First-principles data

Crystal	Symmetry	Case	Functional	WF [eV]	measured
IrPd$_2$NiGe$_2$	P-4m2	(0 0 1) surface plane, 19.1 Å film	optB88-vdW	4.8	-
Ru$_3$Ga	P6$_3$/mmc	(0001) surface plane, 4.3 Å film	PBE	4.8	-
Mo$_2$N	R-3m	(10-11) surface plane, 12.3 Å film	PBEsol	4.0	Mo2N (phase not stated): work function 5.33 eV
WGe$_2$	I4/mmm	(1 0 0) surface plane, 8.4 Å film	optB86b-vdW	4.9	-
B2 CoAl	Pm-3m	(110) surface, 6.0 Å film	LDA	5.1	-
SrZrAg$_2$Ga$_2$	Imm2	(1 0 0) surface plane, 8.6 Å film	PBE	3.4	-
LuLaTe$_6$	-	Se$_{\mathrm{Te}}$ center (next to 1 La and 4 Lu) in a sheet, under +2.4% of biaxial strain in its plane, 4.17% Se	PBEsol	5.1	-
Ta$_2$NbN$_3$	P-62m	(10-10) surface plane, 18.0 Å film	PBEsol	4.7	-
Ti6CN5	C2/m	(010) surface, 4.5 Å film	r2SCAN	3.1	-
Ag$_2$F	P-3m1	(10-10) surface plane, 12.5 Å film	PBE	5.0	-
PbSiGe$_2$	R3m	(11-20) surface plane, 8.3 Å film	PBE	4.3	-
WGeSi	Cmcm	(0 0 1) surface plane, 11.6 Å film	PBE	4.4	-